Computed values

optB86b-vdW predicts that orthorhombic NbReSe4 in #51 has a density of 7.86 g/cm³.

r²SCAN+rVV10 gives Pb2V2O7 in C2/c a density of 6.56 g/cm³, an energy above competing phases of 18 meV/atom and a cohesive energy of 5.48 eV/atom. Measurements on Pb2V2O7 (chervetite, P21/c) find a density of 6.49 g/cm³.

r2SCAN gives trigonal Pb3S17Zn17 in #156 a density of 4.94 g/cm³, an energy above competing phases of 16 meV/atom, a cohesive energy of 3.15 eV/atom and a states at Fermi level of 0.05 per eV per atom.

r2SCAN predicts that Cs4NaHf3H2F19 in P21/m has a density of 4.92 g/cm³, an energy above competing phases of -8 meV/atom and a cohesive energy of 5.00 eV/atom.

r2SCAN predicts that orthorhombic Bi2HNa5 in #38 has a density of 3.63 g/cm³ and an energy above competing phases of 72 meV/atom.

r2SCAN gives Bi2SnTe2 in R-3m a density of 7.84 g/cm³, an energy above competing phases of 96 meV/atom, a cohesive energy of 2.58 eV/atom and a states at Fermi level of 0.42 per eV per atom.

PBEsol gives Zr3GeO8 in I-42m a density of 6.04 g/cm³.

r²SCAN+D4 predicts that LiLuCl4 in I41/a has a density of 4.15 g/cm³ and an energy above competing phases of 44 meV/atom.

r2SCAN predicts that rhombohedral BBaBrH4 in #160 has a density of 3.45 g/cm³, an energy above competing phases of 1 meV/atom and a cohesive energy of 3.61 eV/atom.

r2SCAN predicts that CsInTe2 in I-4m2 has a density of 5.13 g/cm³, an energy above competing phases of 53 meV/atom and a cohesive energy of 2.79 eV/atom.

r2SCAN predicts that tetragonal KP2Pd2 in #123 has a density of 4.91 g/cm³, a cohesive energy of 3.65 eV/atom and a states at Fermi level of 0.675 per eV per atom.

PBEsol predicts that orthorhombic AsGeMg in #44 has a density of 4.00 g/cm³ and a states at Fermi level of 0.02 per eV per atom.